Q: What does r2SCAN give for Cl_Te substitutional defect at a 30° Shockley partial with Te core in zinc telluride (space group F4̄3m, cubic) (Burgers vector 1/6⟨112⟩ on the (111) glide plane, line ∥ ⟨110⟩, lowest core energy found, defect spacing 17.3 Å along the line)?
A: The distance from Cl to its nearest atom (at the core, charge +1) is 2.40 Å, the Löwdin charge of Cl (at the core, charge +1) is -0.65 e, the distance of its best site from the core's centre (charge +1) is 1.9 Å and the excess Voronoi volume of its best site in the clean core (charge +1) is -0.3 %.